triclinic C17H15BrO3S [No. 2]
functional: HSE06
calculated smallest direct band-gap energy Eg,dir: 4.17 eV
calculated band gap in the presence of spin-orbit coupling: 4.15 eV

MnPt5Sn [P4/mmm]
functional: r2SCAN
mean atomic volume: 16.8 Å3/atom

monoclinic MoO6TiZr [No. 7]
functional: r2SCAN+U
hole effective mass at 18° from the a* axis: 1.2 m₀
mh* (∥ b): 4.2 m₀
hole mass 18° off the c-axis: 5.5 m₀

cubic Fe3Al (triiron aluminide) [No. 223]
functional: r2SCAN
Fe 3d orbital occupancy per atom: 6.8
band center ε_3d − EF of occupied Fe states: -2.50 eV
Al 3p orbital occupancy per atom: 2.7
band center ε_3p − EF of occupied Al states: -3.54 eV

tetragonal AcCl4Cu [No. 88]
functional: r2SCAN+rVV10
E above hull: 52 meV per atom
atomization energy per atom: 4.34 eV per atom
ρ_calc: 4.74 g/cm³
formation enthalpy with spin-orbit coupling: -2.129 eV per atom

La2MgAg [P4/mmm]
functional: r2SCAN
maximum ρλ over the transport axes: 17.6 ×10⁻¹⁶ Ω m²
charge-current spin polarization Pj: -15 %

tetragonal AuLa2Sb4 [No. 115]
functional: r2SCAN+rVV10
optical absorption per unit volume of a small spherical particle in water between 400 and 700 nm: 17 μm²/μm³
optical absorption per unit volume of a small spherical particle in water between 700 and 1350 nm: 7.7 μm²/μm³

scheelite-type silver perrhenate
functional: r2SCAN
C16: 0.7 GPa

tetragonal Ga3MgRh4Sr2 [No. 115]
functional: r2SCAN
C11: 148 GPa
C12: 59.7 GPa
C13: 80.8 GPa
C33: 135 GPa
C44: 36.8 GPa
C66: 41.9 GPa

tetragonal PbU [No. 141]
functional: r2SCAN
unscreened intraband plasma energy: 2.87 eV
solar energy absorption of an opaque layer: 44 %
T_vis of a 10 nm film: 18 %
⟨ε2^inter⟩ (800–2500 nm): 31

hexagonal C2GaMo4Si [No. 187]
functional: r2SCAN
Vzz at the C nucleus: 0.29 ×10²¹ V/m²
EFG asymmetry parameter η at the C site: 0.00

Y2Hf4In3N3 [C2/c]
functional: r2SCAN
maximum ρλ over the transport axes: 73.8 ×10⁻¹⁶ Ω m²